Calculated properties

[LAK + Landauer transport] Ru at the Σ17 (530)[001] symmetric tilt grain boundary in bcc Mo, substituting for Mo, 1.15 solute atoms per nm² (remark: the same calculation in r2SCAN missed its lab check on pure metals' clean boundaries; may not be converged): ΔRA relative to the clean boundary = -0.066 fΩ m², RA product = 0.871 fΩ m², ⟨R⟩, average electron reflection probability = 50.1 %, Landauer conductance per unit area = 0.5756 ×10¹⁵ S/m²
[PBEsol + Landauer transport] P substituting for Ru at the Σ5 (310)[001] symmetric tilt grain boundary in CsCl-type RuAl, 3.55 solute atoms per nm² (remark: the same calculation in r2SCAN missed its lab check on pure metals' clean boundaries; the solute changed the boundary's structure; may not be converged): ΔRA relative to the clean boundary = -0.080 fΩ m², RA product = 2.16 fΩ m², ⟨R⟩, average electron reflection probability = 74.0 %, Landauer conductance per unit area = 0.3419 ×10¹⁵ S/m²
[LAK + Landauer transport] interstitial O at the (10 -9 -1 7)/(5 -11 6 7) asymmetric grain boundary (22°) of hcp Ru, site ranked 2 of 136 from the most stable by a learned potential, 0.84 solute atoms per nm² (remark: the same calculation in r2SCAN missed its lab check on pure metals' clean boundaries): ΔRA relative to the clean boundary = 0.032 fΩ m², RA product = 0.696 fΩ m², mean electron reflection probability for incidence from the (10 -9 -1 7) grain = 52.0 %, mean electron reflection probability for incidence from the (5 -11 6 7) grain = 53.1 %, Landauer conductance per unit area = 0.7553 ×10¹⁵ S/m²
[r2SCAN + Landauer transport] interstitial C at the Σ5(210)[001] STGB in CsCl-type NiAl, 2.73 solute atoms per nm² (remark: this method missed its lab check on pure metals' clean boundaries; may not be converged): ΔRA relative to the clean boundary = -0.033 fΩ m², RA product = 0.784 fΩ m², ⟨R⟩, average electron reflection probability = 44.4 %, Landauer conductance per unit area = 0.5660 ×10¹⁵ S/m²
[r2SCAN + Landauer transport] Cl at the asymmetric 82° grain boundary (-1 3 -2)/(-1 0 1) in C54 TiSi2, lowest arrangement found, 4.97 solute atoms per nm², with a the shortest axis and c the longest (remark: this method missed its lab check on pure metals' clean boundaries; the solute changed the boundary's structure; a lower structure may exist): ΔRA relative to the clean boundary = 0.93 fΩ m², RA product = 2.93 fΩ m², mean electron reflection probability for incidence from the (-1 3 -2) grain = 64.7 %, mean electron reflection probability for incidence from the (-1 0 1) grain = 65.6 %, Landauer conductance per unit area = 0.2220 ×10¹⁵ S/m²
[LAK + Landauer transport] Sc at the Σ5 (310)[001] symmetric tilt grain boundary in fcc Cu, substituting for Cu, 2.47 solute atoms per nm² (remark: the same calculation in r2SCAN missed its lab check on pure metals' clean boundaries; may not be converged): ΔRA relative to the clean boundary = 0.147 fΩ m², RA product = 0.304 fΩ m², ⟨R⟩, average electron reflection probability = 25.8 %, Landauer conductance per unit area = 0.8482 ×10¹⁵ S/m²
[LAK + Landauer transport] C at the Σ9 (221)[1-10] symmetric tilt grain boundary in fcc Rh, interstitial, 2.31 solute atoms per nm² (remark: the same calculation in r2SCAN missed its lab check on pure metals' clean boundaries; may not be converged): ΔRA relative to the clean boundary = 0.059 fΩ m², RA product = 0.456 fΩ m², ⟨R⟩, average electron reflection probability = 50.9 %, Landauer conductance per unit area = 1.117 ×10¹⁵ S/m²
[LAK + Landauer transport] H-containing (011) twin boundary of NiSi (structure type MnP, H in interstitial positions), 1.51 solute atoms per nm² (remark: the same calculation in r2SCAN missed its lab check on pure metals' clean boundaries; may not be converged): ΔRA relative to the clean boundary = -0.010 fΩ m², RA product = 1.88 fΩ m², ⟨R⟩, average electron reflection probability = 51.2 %, Landauer conductance per unit area = 0.2729 ×10¹⁵ S/m²